1. In$_{2}$O$_{3}$ with an amorphous structure, O atom (neighbours In at 2.10 Å (which has 5 O), In at 2.12 Å (5 O), In at 2.30 Å (6 O), In at 2.30 Å (6 O)), non-defective cell, melt-quench realization 4, spectrum broadened by 1 eV, photon energies calibrated using the experimental ZnO peak: r2SCAN with a full core hole (remark: such values missed their lab check; a learned potential made the glass) O K-edge XANES onset energy at σ = 0.25 Mb 531.52 eV, intensity-weighted mean energy of the O K-edge absorption (528–548 eV) 538.19 eV, energy of the 1st of 3 peaks in the oxygen K-edge X-ray absorption spectrum 533.4 eV, energy position of oxygen K-edge XANES peak 2 of 3 537.9 eV, energy of the 3rd of 3 absorption maxima at the oxygen K edge 543.8 eV
2. amorphous In-Ga-Zn oxide (In:Ga:Zn = 1:3:6), O atom (neighbours Zn at 1.88 Å (which has 4 O), Zn at 1.94 Å (3 O), In at 2.11 Å (5 O), Zn at 2.41 Å (5 O); 3.21 Å from the defect) at an O vacancy (charge 0; the missing O was bonded to 1 Ga and 3 Zn; nearest metals Zn at 1.5 Å, Zn at 1.6 Å, Zn at 1.9 Å, Ga at 2.6 Å and Zn at 3.1 Å), 1 eV broadening, energy scale calibrated to ZnO's measured peak: r2SCAN with half a core hole (remark: such values missed their lab check; a learned potential made the glass; includes a lasting rearrangement of the glass) O K-edge XANES onset energy at σ = 0.25 Mb 531.36 eV, intensity-weighted mean energy of the O K-edge absorption (528–548 eV) 538.58 eV, energy of the 1st of 3 peaks in the oxygen K-edge X-ray absorption spectrum 533.7 eV, energy position of oxygen K-edge XANES peak 2 of 3 536.8 eV, energy of the 3rd of 3 absorption maxima at the oxygen K edge 539.1 eV
3. low-density amorphous InGaZnO$_{4}$ (5.53 g/cm³), O atom (neighbours Ga at 1.82 Å (which has 4 O), Zn at 1.98 Å (5 O), In at 2.14 Å (4 O); 2.4 Å from the defect) at an O vacancy (charge 0; the missing O was bonded to 1 In and 2 Ga; nearest metals Ga at 1.6 Å, In at 1.7 Å, Ga at 2.5 Å, Zn at 3.0 Å and Ga at 3.5 Å), convolved with a 1 eV broadening function, energies calibrated on the observed peak of ZnO: LAK with a full core hole on r2SCAN geometries (remark: such values missed their lab check; a learned potential made the glass) O K-edge XANES onset energy at σ = 0.25 Mb 531.72 eV, intensity-weighted mean energy of the O K-edge absorption (528–548 eV) 538.23 eV, O K-edge XAS peak position (only peak) 535.0 eV
4. non-crystalline In-Zn oxide of metal composition In:Zn = 1:1, O atom (neighbours In at 2.15 Å (which has 5 O), In at 2.21 Å (6 O), In at 2.26 Å (6 O), In at 2.45 Å (5 O)), non-defective cell, melt-quench realization 2, spectrum broadened by 1 eV, photon energies calibrated using the experimental ZnO peak: r2SCAN with half a core hole (remark: such values missed their lab check; a learned potential made the glass) O K-edge XANES onset energy at σ = 0.25 Mb 530.95 eV, intensity-weighted mean energy of the O K-edge absorption (528–548 eV) 537.88 eV, energy of the 1st of 2 peaks in the oxygen K-edge X-ray absorption spectrum 533.1 eV, energy position of oxygen K-edge XANES peak 2 of 2 537.5 eV
5. a-In–Ga–Zn–O with cation ratio In:Ga:Zn = 5:1:6, O atom (neighbours Zn at 2.06 Å (which has 4 O), In at 2.09 Å (4 O), In at 2.12 Å (5 O); 2.04 Å from the defect) at an O vacancy (charge +2; the missing O was bonded to 4 In; nearest metals In at 1.8 Å, In at 2.2 Å, In at 2.2 Å, In at 2.8 Å and In at 3.6 Å), convolved with a 1 eV broadening function, energies calibrated on the observed peak of ZnO: r2SCAN with half a core hole (remark: such values missed their lab check; a learned potential made the glass; includes a lasting rearrangement of the glass) O K-edge XANES onset energy at σ = 0.25 Mb 530.35 eV, intensity-weighted mean energy of the O K-edge absorption (528–548 eV) 538.10 eV, energy of the 1st of 3 peaks in the oxygen K-edge X-ray absorption spectrum 533.4 eV, energy position of oxygen K-edge XANES peak 2 of 3 540.2 eV, energy of the 3rd of 3 absorption maxima at the oxygen K edge 542.5 eV
6. a-In–Ga–Zn–O with cation ratio In:Ga:Zn = 4:2:3, O atom (neighbours Ga at 1.89 Å (which has 4 O), Zn at 1.98 Å (4 O), Zn at 2.01 Å (4 O), Zn at 2.03 Å (5 O)), non-defective cell, melt-quench realization 2, spectrum broadened by 1 eV, photon energies calibrated using the experimental ZnO peak: LAK with a full core hole on r2SCAN geometries (remark: such values missed their lab check; a learned potential made the glass) O K-edge XANES onset energy at σ = 0.25 Mb 532.43 eV, intensity-weighted mean energy of the O K-edge absorption (528–548 eV) 538.52 eV, O K-edge XAS peak position (only peak) 534.8 eV
7. a-In–Ga–Zn–O with cation ratio In:Ga:Zn = 1:2:1, O atom (neighbours Ga at 1.86 Å (which has 5 O), In at 2.08 Å (5 O), In at 2.08 Å (5 O)), non-defective cell, melt-quench realization 2, spectrum broadened by 1 eV, photon energies calibrated using the experimental ZnO peak: r2SCAN with a full core hole (remark: such values missed their lab check; a learned potential made the glass) O K-edge XANES onset energy at σ = 0.25 Mb 531.08 eV, intensity-weighted mean energy of the O K-edge absorption (528–548 eV) 538.84 eV, energy of the 1st of 4 peaks in the oxygen K-edge X-ray absorption spectrum 532.2 eV, energy position of oxygen K-edge XANES peak 2 of 4 535.5 eV, energy of the 3rd of 4 absorption maxima at the oxygen K edge 537.8 eV, 4th peak energy in O K-XANES (of 4 peaks) 546.5 eV
8. a-In–Ga–Zn–O with cation ratio In:Ga:Zn = 1:3:2, O atom (neighbours Ga at 1.94 Å (which has 4 O), Ga at 1.94 Å (4 O), Zn at 2.11 Å (4 O), In at 2.24 Å (5 O); 3.72 Å from the defect) at an O vacancy (charge +2; the missing O was bonded to 2 In, 1 Ga and 1 Zn; nearest metals Ga at 2.1 Å, In at 2.3 Å, Zn at 2.5 Å, In at 2.7 Å and Ga at 3.6 Å), convolved with a 1 eV broadening function, energies calibrated on the observed peak of ZnO: r2SCAN with a full core hole (remark: such values missed their lab check; a learned potential made the glass; includes a lasting rearrangement of the glass) O K-edge XANES onset energy at σ = 0.25 Mb 532.82 eV, intensity-weighted mean energy of the O K-edge absorption (528–548 eV) 538.57 eV, energy of the 1st of 2 peaks in the oxygen K-edge X-ray absorption spectrum 535.0 eV, energy position of oxygen K-edge XANES peak 2 of 2 545.7 eV
9. amorphous In-Ga-Zn oxide (In:Ga:Zn = 10:1:1), O atom (neighbours Ga at 1.87 Å (which has 4 O), In at 2.11 Å (4 O), In at 2.15 Å (5 O); 2.5 Å from the defect) at an O vacancy (charge 0; the missing O was bonded to 3 In; nearest metals In at 1.8 Å, In at 2.3 Å, In at 2.3 Å, In at 3.1 Å and In at 3.6 Å), 1 eV broadening, energy scale calibrated to ZnO's measured peak: r2SCAN with a full core hole (remark: such values missed their lab check; a learned potential made the glass; it may ionize in a larger cell) O K-edge XANES onset energy at σ = 0.25 Mb 531.43 eV, intensity-weighted mean energy of the O K-edge absorption (528–548 eV) 538.35 eV, energy of the 1st of 3 peaks in the oxygen K-edge X-ray absorption spectrum 534.2 eV, energy position of oxygen K-edge XANES peak 2 of 3 537.0 eV, energy of the 3rd of 3 absorption maxima at the oxygen K edge 545.6 eV
10. a-In–Ga–Zn–O with cation ratio In:Ga:Zn = 3:1:2, O atom (neighbours Ga at 1.82 Å (which has 4 O), Ga at 1.84 Å (4 O), In at 2.27 Å (6 O)), non-defective cell, melt-quench realization 4, spectrum broadened by 1 eV, photon energies calibrated using the experimental ZnO peak: r2SCAN with a full core hole (remark: such values missed their lab check; a learned potential made the glass) O K-edge XANES onset energy at σ = 0.25 Mb 532.52 eV, intensity-weighted mean energy of the O K-edge absorption (528–548 eV) 538.58 eV, energy of the 1st of 2 peaks in the oxygen K-edge X-ray absorption spectrum 534.5 eV, energy position of oxygen K-edge XANES peak 2 of 2 542.5 eV
11. amorphous In-Ga oxide (In:Ga = 3:1), O atom (neighbours In at 2.11 Å (which has 4 O), In at 2.19 Å (6 O), In at 2.27 Å (6 O), In at 2.45 Å (5 O); 2.59 Å from the defect) at an O vacancy (charge +2; the missing O was bonded to 3 In; nearest metals In at 2.3 Å, In at 2.5 Å, In at 2.6 Å, In at 2.6 Å and Ga at 3.5 Å), 1 eV broadening, energy scale calibrated to ZnO's measured peak: r2SCAN with a full core hole (remark: such values missed their lab check; a learned potential made the glass) O K-edge XANES onset energy at σ = 0.25 Mb 530.75 eV, intensity-weighted mean energy of the O K-edge absorption (528–548 eV) 537.72 eV, energy of the 1st of 4 peaks in the oxygen K-edge X-ray absorption spectrum 533.3 eV, energy position of oxygen K-edge XANES peak 2 of 4 535.5 eV, energy of the 3rd of 4 absorption maxima at the oxygen K edge 537.2 eV, 4th peak energy in O K-XANES (of 4 peaks) 538.9 eV
12. amorphous In-Ga-Zn oxide (In:Ga:Zn = 1:1:2), O atom (neighbours Ga at 1.86 Å (which has 4 O), Zn at 2.09 Å (3 O), In at 2.12 Å (6 O), Zn at 2.13 Å (4 O); 3.5 Å from the defect) at an O vacancy (charge 0; the missing O was bonded to 3 In and 1 Zn; nearest metals In at 1.8 Å, Zn at 1.8 Å, In at 2.2 Å, In at 2.9 Å and Zn at 3.7 Å), 1 eV broadening, energy scale calibrated to ZnO's measured peak: r2SCAN with a full core hole (remark: such values missed their lab check; a learned potential made the glass) O K-edge XANES onset energy at σ = 0.25 Mb 532.62 eV, intensity-weighted mean energy of the O K-edge absorption (528–548 eV) 538.34 eV, energy of the 1st of 2 peaks in the oxygen K-edge X-ray absorption spectrum 534.4 eV, energy position of oxygen K-edge XANES peak 2 of 2 536.1 eV
13. non-crystalline In-Ga oxide of metal composition In:Ga = 1:1, O atom (neighbours Ga at 1.88 Å (which has 3 O), In at 2.12 Å (6 O), In at 2.17 Å (6 O); 3.1 Å from the defect) at an O vacancy (charge 0; the missing O was bonded to 1 In and 2 Ga; nearest metals Ga at 1.5 Å, Ga at 1.6 Å, In at 2.3 Å, In at 3.5 Å and Ga at 3.6 Å), convolved with a 1 eV broadening function, energies calibrated on the observed peak of ZnO: r2SCAN with a full core hole (remark: such values missed their lab check; a learned potential made the glass; includes a lasting rearrangement of the glass) O K-edge XANES onset energy at σ = 0.25 Mb 531.68 eV, intensity-weighted mean energy of the O K-edge absorption (528–548 eV) 538.12 eV, energy of the 1st of 3 peaks in the oxygen K-edge X-ray absorption spectrum 533.5 eV, energy position of oxygen K-edge XANES peak 2 of 3 536.3 eV, energy of the 3rd of 3 absorption maxima at the oxygen K edge 539.6 eV
14. non-crystalline In-Zn oxide of metal composition In:Zn = 1:3, O atom (neighbours Zn at 1.91 Å (which has 4 O), Zn at 1.91 Å (4 O), Zn at 1.94 Å (4 O), Zn at 2.05 Å (5 O)), non-defective cell, melt-quench realization 4, spectrum broadened by 1 eV, photon energies calibrated using the experimental ZnO peak: r2SCAN with a full core hole (remark: such values missed their lab check; a learned potential made the glass) O K-edge XANES onset energy at σ = 0.25 Mb 532.49 eV, intensity-weighted mean energy of the O K-edge absorption (528–548 eV) 538.79 eV, energy of the 1st of 3 peaks in the oxygen K-edge X-ray absorption spectrum 534.7 eV, energy position of oxygen K-edge XANES peak 2 of 3 536.6 eV, energy of the 3rd of 3 absorption maxima at the oxygen K edge 543.1 eV
15. a-In–Ga–Zn–O with cation ratio In:Ga:Zn = 5:1:3, O atom (neighbours Zn at 1.90 Å (which has 5 O), In at 2.02 Å (5 O), In at 2.14 Å (6 O)), non-defective cell, melt-quench realization 4, spectrum broadened by 1 eV, photon energies calibrated using the experimental ZnO peak: LAK with a full core hole on r2SCAN geometries (remark: such values missed their lab check; a learned potential made the glass) O K-edge XANES onset energy at σ = 0.25 Mb 530.92 eV, intensity-weighted mean energy of the O K-edge absorption (528–548 eV) 538.65 eV, energy of the 1st of 4 peaks in the oxygen K-edge X-ray absorption spectrum 532.2 eV, energy position of oxygen K-edge XANES peak 2 of 4 534.3 eV, energy of the 3rd of 4 absorption maxima at the oxygen K edge 537.0 eV, 4th peak energy in O K-XANES (of 4 peaks) 545.1 eV
16. a-In–Ga–Zn–O with cation ratio In:Ga:Zn = 4:1:1, O atom (neighbours Ga at 1.87 Å (which has 5 O), In at 2.08 Å (6 O), In at 2.14 Å (5 O); 2.56 Å from the defect) at an O vacancy (charge 0; the missing O was bonded to 3 In and 1 Zn; nearest metals In at 1.7 Å, In at 2.1 Å, Zn at 2.3 Å, In at 2.4 Å and Zn at 3.3 Å), convolved with a 1 eV broadening function, energies calibrated on the observed peak of ZnO: r2SCAN with half a core hole (remark: such values missed their lab check; a learned potential made the glass; it may ionize in a larger cell) O K-edge XANES onset energy at σ = 0.25 Mb 531.95 eV, intensity-weighted mean energy of the O K-edge absorption (528–548 eV) 538.72 eV, energy of the 1st of 2 peaks in the oxygen K-edge X-ray absorption spectrum 533.9 eV, energy position of oxygen K-edge XANES peak 2 of 2 545.8 eV
17. amorphous In-Ga-Zn oxide (In:Ga:Zn = 2:1:2), O atom (neighbours Ga at 1.86 Å (which has 4 O), Ga at 2.04 Å (5 O), Zn at 2.12 Å (4 O), In at 2.24 Å (6 O)), defect-free, quenched sample 2, 1 eV broadening, energy scale calibrated to ZnO's measured peak: r2SCAN with half a core hole (remark: such values missed their lab check; a learned potential made the glass) O K-edge XANES onset energy at σ = 0.25 Mb 532.54 eV, intensity-weighted mean energy of the O K-edge absorption (528–548 eV) 538.98 eV, energy of the 1st of 2 peaks in the oxygen K-edge X-ray absorption spectrum 535.1 eV, energy position of oxygen K-edge XANES peak 2 of 2 541.3 eV